Simulation summary

r2SCAN gives neutral antisite Ca on the Pd sublattice in Pd3Ca2Si (space group R-3m) (24 atoms per supercell) a mean outward shift of the defect site's first shell of neighbours of 0.097 Å and a largest shift of a host atom of 0.185 Å. PET-OMAD-S (machine-learned potential) gives InB2P2As (space group P3m1) an elastic constant C44 of 51.50 GPa, a Poisson's ratio (Hill average) of 0.278, a Vickers hardness (empirical estimate) of 7.829 GPa, a longitudinal speed of sound in a polycrystal of 5.999 km/s, a transverse speed of sound in a polycrystal of 3.328 km/s and an elastic Debye temperature of 436.5 K. HSE06 predicts that a neutral Pt vacancy (site 3 of 4) in ScPt9Sn2 (space group P4/mmm) (24-atom cell, from the pure elements) (remark: doubtful: it includes the strain energy of another functional's geometry) has a formation energy of 1.35 eV. r2SCAN predicts that a Zr atom occupying a Ti lattice site (site 3 of 3) in Al2CrTi3C2 (space group P3m1) (1 in every 12 substituted) has a density of states within about 0.4 eV of the Fermi level of 0.468 states/eV per atom. r2SCAN+D3(BJ) gives a neutral vacancy on the Br sublattice (1-fold site) in VS2N3Br2 (space group P-1) (32 atoms per supercell) (remark: doubtful) a largest spin moment on one atom of 0.894 μB. r2SCAN gives Au2PtMg3(110) surface (space group P4/mmm) (9.0 Å slab) a mean distance to the nearest neighbour of 2.724 Å, a distance between the film's outermost nuclei of 6.965 Å and a shortest distance between two atoms of 2.610 Å. HSE06 predicts that VCr2AlB4 (space group Pmmm) has a density of states within about 0.4 eV of the Fermi level of 0.254 states/eV per atom. SCAN predicts that CdBeSe2(100) surface (space group Pna2_1) (16.8 Å slab) has an electron affinity of 3.74 eV.